At the PBEsol level, InScO3 in R3c shows a volume per atom of 12.1 A^3/atom.